Computed values

DFT-PBEsol predicts that strontium orthogermanate (I4/mmm) has a low-frequency dielectric constant of 17.
DFT-PBEsol gives CdZn3S4 (Amm2) a low-frequency dielectric constant of 9.
DFT-r2SCAN gives Ca2La2O2S3 (C2/m) a low-frequency dielectric constant of 13.
DFT-PBEsol predicts that hexagonal InGaO3 (P63/mmc) (-2.25% uniaxial strain along [11-20]) has a low-frequency dielectric constant of 13.
DFT-PBEsol predicts that Ba6ZrSe2S6 (Fm-3m) has a low-frequency dielectric constant of 15.
DFT-PBEsol gives NaMgBN2 (I-4m2) a low-frequency dielectric constant of 6.
DFT-r2SCAN gives Mg3PBr3 (Pm) (fixed Mg3PCl3 cell) a low-frequency dielectric constant of 6.
DFT-r2SCAN predicts that LaLuO3 (Pmn21) has a low-frequency dielectric constant of 29. In the lab, LaLuO3 (perovskite, Pnma) shows a static permittivity of 22 (single crystal).
DFT-PBEsol predicts that TaSbO5 (P4/n) has a low-frequency dielectric constant of 24.
DFT-r2SCAN gives Rb2NaInF6 (I4/m) ((110) in-plane biaxial strain of +3.6%, no out-of-plane cell relaxation) (remark: doubtful) a low-frequency dielectric constant of 10.
DFT-r2SCAN predicts that lanthanum sesquioxide (Pnma) has a low-frequency dielectric constant of 38. When La2O3 (phase not stated) is measured, the static permittivity is 30 (gate dielectric material).
DFT-PBEsol gives Ba2ZrPdO6 (Fm-3m) (remark: doubtful) a low-frequency dielectric constant of 24.
r2SCAN+D3(BJ) predicts that CuCdVO4 (Cmcm) (remark: doubtful) has a low-frequency dielectric constant of 13.
DFT-PBEsol gives MgSc2SeSTe2 (P1) a low-frequency dielectric constant of 9.
DFT-r2SCAN predicts that Al2GeTe (I-42d) ([100]–[001] shear strain: +1.5%) has a low-frequency dielectric constant of 12.
DFT-PBEsol predicts that Y3Lu3WO12 (R3) has a low-frequency dielectric constant of 24.